rhombohedral Ba6Os2N6O (No. 148), point defect H_i⁰, 30-atom supercell
functional: PBEsol
remark: doubtful: the cells may be in different spin or electronic states, so their differences needn't come from the stated change
spin polarization ratio near the Fermi energy: 4.05 %
total magnetization of the cell: 0.775 μ_B
largest atomic spin magnetic moment: 0.238 μ_B

Zr3RuRh2 (P-3m1), (10-10) surface, 4.0 Å film
functional: HSE06
work function Φ: 3.44 eV

MgZnAl4O8 (Amm2)
functional: v2-sregTM
effective mass of electrons: 0.39 mₑ

GeSbTe3 (R3m), sheet, 1 layer
functional: r2SCAN+rVV10
ΔHf: 0.00 eV atom⁻¹

trigonal SrRu2O6 (No. 162), point defect N_O, substitution level 1/18
functional: HSE06
theoretical HOMO-LUMO energy gap ΔEHL: 0.000 eV

trigonal Co3PtNi2 (No. 156), (11-20) surface plane, 6.4 Å slab
functional: PBEsol
surface energy per unit area: 2.45 J/m2

trigonal La2Pd6Sn (No. 164), (10-11) surface plane, 3.9 Å slab
functional: r2SCAN+D3(BJ)-ATM
work function Φ: 3.06 eV

trigonal GeSi3C3Sn (No. 156)
functional: HSE12s
DOS within ~0.4 eV of EF: 0.100 states/eV per atom

tetragonal indium bismuthide (No. 87), point defect In_Bi⁰, 24-atom supercell
functional: HSE06
DOS within ~0.4 eV of EF: 0.471 states/eV per atom

Sc3FeC3 (Cmcm), Mo substituting for Fe, 1 in 4
functional: r2SCAN
DOS within ~0.4 eV of EF: 0.434 states/eV per atom
spin polarization ratio near the Fermi energy: 1.32 %
total magnetization of the cell: 5.208 μ_B
largest atomic spin magnetic moment: 1.593 μ_B

Pd2AsTe, slab cut parallel to the (11-20) plane, t ≈ 8 Å, outermost Te atoms replaced with Se
functional: PBEsol
average nearest-neighbor distance: 2.526 Å
distance between the outermost atomic planes: 6.114 Å
shortest interatomic distance between a substituted site and the remainder of the film: 2.556 Å

rhombohedral Ti5Ru2C3 (No. 166), point defect V_C⁰ (site 1 of 2), 40-atom supercell
functional: r2SCAN+SOC
DOS within ~0.4 eV of EF: 0.555 states/eV per atom

monoclinic MnFe4PtNi2 (No. 8), (010) surface plane, 4.1 Å slab
functional: PBEsol
work function Φ: 4.37 eV

tetragonal YNiZnSi2 (No. 119), point defect Zn_i⁰, 25-atom cell, μi = μi(pure element)
functional: PBEsol
defect formation enthalpy ΔHf: 3.30 eV

Sr3ZnPtO6 (R-3c), Ga substituting for Zn, 1 in 4
functional: MS0
theoretical widest gap in the density of states around EF: 2.797 eV
theoretical HOMO-LUMO energy gap ΔEHL: 0.000 eV

tetragonal Zr3Ag5 (No. 123), (110) surface plane, 9.4 Å slab
functional: HISS
work function Φ: 4.19 eV

monoclinic Au6Ag2Zn3 (No. 12), (100) surface plane, 4.6 Å slab
functional: r2SCAN
average nearest-neighbor distance: 2.655 Å
separation of the film's two opposite outermost atomic planes: 3.527 Å
shortest interatomic distance: 2.537 Å

monoclinic GaAl3AsP2Bi (No. 8)
functional: HSE06
ΔHf: -0.41 eV atom⁻¹

tetragonal Ca2Ru2BC (No. 99)
functional: HSE06
Debye temperature ΘD from the average sound velocity: 386.0 K

yuanjiangite (AuSn), substitutional vanadium on the Au site, substitution level 1/16
functional: HSE06
remark: doubtful
DOS within ~0.4 eV of EF: 0.303 states/eV per atom
total magnetization of the cell: 3.869 μ_B

triclinic Na4CoO4 (No. 2), point defect V_O⁰ (site 3 of 4), 36-atom cell, μi = μi(pure element)
functional: r2SCAN
remark: not the ground state
defect formation enthalpy ΔHf: 3.09 eV

tetragonal CaSnSe2 (No. 123)
functional: PET-MAD-S 1.6+D3(BJ) (machine-learned potential)
K0: 55 GPa

monoclinic vanadium(V) oxide (No. 14), atomically thin sheet, 2 layers thick
functional: HSE06+D3(BJ)
theoretical band gap Eg: 3.97 eV
expt.: bulk V2O5 (Pmmn): band gap = 2.23 eV

hexagonal Sc3NiAl3Si2 (No. 189)
functional: PET-OMat-S (machine-learned potential)
ΔHf: -0.74 eV atom⁻¹